ωB97M-V/SMD//B3LYP-D4 with 12 explicit outer waters gives aqueous [Mg(C2O4)(H2O)4] (octahedral, singlet, ligand bound by 2 carboxyl O; ligand, in any protonation state: oxalate) a total charge on the outer waters from IAO population analysis of 0.16 e. ωB97M-V/SMD//B3LYP-D4 with 12 explicit outer waters predicts that [Ga(C2H4NO2)(H2O)4]²⁺ dissolved in water (octahedral, singlet, ligand bound by 1 O on N and 1 carbonyl O, protonated at amide N; ligand, in any protonation state: acetohydroxamate) has a total charge on the outer waters from IAO population analysis of 0.59 e. ωB97M-V/SMD//B3LYP-D4 with 12 explicit outer waters gives [Ce(H3SiO4)(H2O)7]²⁺ dissolved in water (dodecahedral, doublet, ligand bound by 1 O, protonated at O ×3; ligand, in any protonation state: silicate) a total charge on the outer waters from IAO population analysis of 0.43 e. ωB97M-V/SMD//B3LYP-D4 with 12 explicit outer waters predicts that [Bi(C5H7O2)(H2O)6]²⁺ dissolved in water (square antiprismatic, singlet, ligand bound by 2 carbonyl O; ligand, in any protonation state: acetylacetonate) has a total charge on the outer waters from IAO population analysis of 0.37 e. ωB97M-V/SMD//B3LYP-D4 with 12 explicit outer waters gives [WO(O2)2(OH)2]²⁻ dissolved in water (pentagonal bipyramidal, singlet, ligand bound by 4 O; ligand, in any protonation state: peroxide) a total charge on the outer waters from IAO population analysis of -0.53 e. ωB97M-V/SMD//B3LYP-D4 with 12 explicit outer waters gives [CuF(H2O)5]+ in aqueous media (octahedral, doublet) a total charge on the outer waters from IAO population analysis of 0.30 e. ωB97M-V/SMD//B3LYP-D4 with 12 explicit outer waters gives aqueous [Nb(C6H5O7)(OH)3]⁻ (octahedral, singlet, ligand bound by 1 alcohol O and 2 carboxyl O, protonated at carboxyl O; ligand, in any protonation state: citrate) a total charge on the outer waters from IAO population analysis of -0.15 e. ωB97M-V/SMD//B3LYP-D4 with 12 explicit outer waters predicts that [Ru(C2H3N3)(H2O)5]²⁺ dissolved in water (octahedral, singlet, ligand bound by 1 ring N, protonated at ring N; ligand, in any protonation state: 1,2,4-triazole) has a total charge on the outer waters from IAO population analysis of 0.42 e. ωB97M-V/SMD//B3LYP-D4 with 12 explicit outer waters gives aqueous [SnCl(OH)2]⁻ (trigonal pyramidal, singlet) a total charge on the outer waters from IAO population analysis of -0.31 e. ωB97M-V/SMD//B3LYP-D4 with 12 explicit outer waters gives [Hf(C5H7O2)(OH)(H2O)4]²⁺ dissolved in water (pentagonal bipyramidal, singlet, ligand bound by 2 carbonyl O; ligand, in any protonation state: acetylacetonate) a total charge on the outer waters from IAO population analysis of 0.66 e. ωB97M-V/SMD//B3LYP-D4 with 12 explicit outer waters predicts that aqueous [Zn(C2H2N3)(H2O)5]⁺ (octahedral, singlet, ligand bound by 1 ring N; ligand, in any protonation state: 1,2,4-triazole) has a total charge on the outer waters from IAO population analysis of 0.26 e. ωB97M-V/SMD//B3LYP-D4 with 12 explicit outer waters gives aqueous [Fe(H3SiO4)(OH)(H2O)4]⁺ (octahedral, sextet, ligand bound by 1 O, protonated at O ×3; ligand, in any protonation state: silicate) a total charge on the outer waters from IAO population analysis of 0.38 e. ωB97M-V/SMD//B3LYP-D4 with 12 explicit outer waters predicts that aqueous [In(NH2OH)3(H2O)3]³⁺ (octahedral, singlet, ligand bound by 3 O on N, protonated at amine N ×3; ligand, in any protonation state: hydroxylamine) has a total charge on the outer waters from IAO population analysis of 0.53 e. ωB97M-V/SMD//B3LYP-D4 with 12 explicit outer waters gives [NiCl4(H2O)2]²⁻ dissolved in water (octahedral, triplet) (remark: a species may have a lower form) a total charge on the outer waters from IAO population analysis of -0.43 e. ωB97M-V/SMD//B3LYP-D4 with 12 explicit outer waters predicts that aqueous [Zr(C2H3O2)(OH)3(H2O)2] (octahedral, singlet, ligand bound by 1 carboxyl O; ligand, in any protonation state: acetate) has a total charge on the outer waters from IAO population analysis of -0.03 e. ωB97M-V/SMD//B3LYP-D4 with 12 explicit outer waters gives aqueous-phase [MoF4(H2O)2] (octahedral, triplet) a total charge on the outer waters from IAO population analysis of 0.26 e. ωB97M-V/SMD//B3LYP-D4 with 12 explicit outer waters predicts that aqueous-phase [VOCl2(H2O)3] (octahedral, doublet) has a total charge on the outer waters from IAO population analysis of 0.30 e. ωB97M-V/SMD//B3LYP-D4 with 12 explicit outer waters gives aqueous-phase [Ni(C4H4O5)(H2O)5] (octahedral, triplet, ligand bound by 1 carboxyl O, protonated at alcohol O; ligand, in any protonation state: L-malate) a total charge on the outer waters from IAO population analysis of 0.04 e. ωB97M-V/SMD//B3LYP-D4 with 12 explicit outer waters predicts that aqueous-phase [Ta(C2H2O3)(OH)3(H2O)] (octahedral, singlet, ligand bound by 1 alcohol O and 1 carboxyl O; ligand, in any protonation state: glycolate) has a total charge on the outer waters from IAO population analysis of 0.17 e. ωB97M-V/SMD//B3LYP-D4 with 12 explicit outer waters predicts that aqueous [PdCl2(OH)(H2O)]⁻ (square planar, singlet) has a total charge on the outer waters from IAO population analysis of -0.19 e. ωB97M-V/SMD//B3LYP-D4 with 12 explicit outer waters predicts that aqueous [PbF2(OH)]⁻ (trigonal pyramidal, singlet) has a total charge on the outer waters from IAO population analysis of -0.47 e. ωB97M-V/SMD//B3LYP-D4 with 12 explicit outer waters gives [HfCl2(OH)3(H2O)]⁻ in aqueous solution (octahedral, singlet) a total charge on the outer waters from IAO population analysis of -0.20 e. ωB97M-V/SMD//B3LYP-D4 with 12 explicit outer waters predicts that [Ga(NO2)(H2O)5]²⁺ dissolved in water (octahedral, singlet, ligand bound by 1 O; ligand, in any protonation state: nitrite) has a total charge on the outer waters from IAO population analysis of 0.81 e. ωB97M-V/SMD//B3LYP-D4 with 12 explicit outer waters gives [VOF(H2O)4]+ in aqueous media (octahedral, doublet) a total charge on the outer waters from IAO population analysis of 0.50 e. ωB97M-V/SMD//B3LYP-D4 with 12 explicit outer waters gives aqueous [Al(C2H4NO2)(OH)(H2O)3]⁺ (octahedral, singlet, ligand bound by 1 amine N and 1 carboxyl O; ligand, in any protonation state: glycinate) a total charge on the outer waters from IAO population analysis of 0.32 e. ωB97M-V/SMD//B3LYP-D4 with 12 explicit outer waters gives [Hf(HO2)(OH)(H2O)5]²⁺ dissolved in water (dodecahedral, singlet, ligand bound by 1 O and 1 OH, protonated at coordinated O; ligand, in any protonation state: peroxide) a total charge on the outer waters from IAO population analysis of 0.67 e. ωB97M-V/SMD//B3LYP-D4 with 12 explicit outer waters gives [Cd(C2H4NO2)(H2O)4]+ in aqueous media (octahedral, singlet, ligand bound by 1 amine N and 1 carboxyl O; ligand, in any protonation state: glycinate) a total charge on the outer waters from IAO population analysis of 0.20 e. ωB97M-V/SMD//B3LYP-D4 with 12 explicit outer waters gives [Fe(C10H12N2O8)(H2O)]⁻ in aqueous solution (pentagonal bipyramidal, sextet, ligand bound by 2 amine N and 4 carboxyl O; ligand, in any protonation state: ethylenediaminetetraacetate) (remark: a ligand is largely a radical, so the oxidation state is only formal) a total charge on the outer waters from IAO population analysis of -0.31 e. ωB97M-V/SMD//B3LYP-D4 with 12 explicit outer waters gives aqueous [Ru(HO2)(OH)(H2O)4]⁺ (octahedral, doublet, ligand bound by 1 O, protonated at O; ligand, in any protonation state: peroxide) a total charge on the outer waters from IAO population analysis of 0.32 e. ωB97M-V/SMD//B3LYP-D4 with 12 explicit outer waters gives [Zn(C2H7NO)(OH)(H2O)]+ in aqueous media (tetrahedral, singlet, ligand bound by 1 alcohol OH and 1 amine N, protonated at coordinated alcohol O; ligand, in any protonation state: ethanolamine) a total charge on the outer waters from IAO population analysis of 0.16 e. ωB97M-V/SMD//B3LYP-D4 with 12 explicit outer waters predicts that aqueous [TiO(H2PO4)(H2O)4]⁺ (octahedral, singlet, ligand bound by 1 phosphoryl O, protonated at phosphoryl O ×2; ligand, in any protonation state: phosphate) has a total charge on the outer waters from IAO population analysis of 0.57 e. ωB97M-V/SMD//B3LYP-D4 with 12 explicit outer waters predicts that aqueous-phase [Ni(C2H4NO2)(OH)(H2O)3] (octahedral, triplet, ligand bound by 1 amine N and 1 carboxyl O; ligand, in any protonation state: glycinate) has a total charge on the outer waters from IAO population analysis of -0.14 e.